Simulation summary

Q: What does r²SCAN give for Cl1 Li1 O2 (space group Cmcm, #63) (remark: doubtful)?
A: The reciprocal of the direction-averaged inverse hole effective mass is 4.739 m0.